Crystal  Space group  System  Method  Result
InGa2P3  P3m1  (11-20)-plane biaxial strain: -3.6%  PET-OMAD-S (machine-learned potential)  energy relative to the unstrained cell 26.37 meV/atom; mean in-plane stress, positive in tension -5.469 GPa
Ga5P2Bi3  Imm2  -3% biaxial strain in the (100) plane  PET-OMAD-S (machine-learned potential)  energy relative to the unstrained cell 14.00 meV/atom; mean in-plane stress, positive in tension -2.849 GPa
ordered Mg0.5Zn0.5Se  P63mc  (0001)-plane biaxial strain: +3.6%  PET-OMat-S+D3(BJ) (machine-learned potential)  energy relative to the unstrained cell 18.06 meV/atom; mean in-plane stress, positive in tension 3.149 GPa
ordered Cd0.75Hg0.25Se0.5Te0.5  Pmm2  (001)-plane biaxial strain: -3%  Stillinger-Weber (force field)  energy relative to the unstrained cell 11.87 meV/atom; mean in-plane stress, positive in tension -2.052 GPa
Co3PdTe4  P2/m  -3.6% biaxial strain in the (100) plane  MACE-MPA-0 (machine-learned potential)  energy relative to the unstrained cell 30.78 meV/atom; mean in-plane stress, positive in tension -7.173 GPa
tsumoite (bismuth monotelluride)  -  (0001)-plane biaxial strain: +0.8%  PET-MAD-S 1.6+D3(BJ) (machine-learned potential)  energy relative to the unstrained cell 0.690 meV/atom; mean in-plane stress, positive in tension 0.376 GPa
Ge5Si9  R3m  +3% biaxial strain in the (10-10) plane, other dimensions held  Tersoff (force field)  energy relative to the unstrained cell 24.05 meV/atom; mean in-plane stress, positive in tension 5.757 GPa
type-VIII clathrate silicon  -  [001] axis strained uniaxially by +1.2%  DFT (LDA)  energy relative to the unstrained cell 1.222 meV/atom; uniaxial stress, positive in tension 1.525 GPa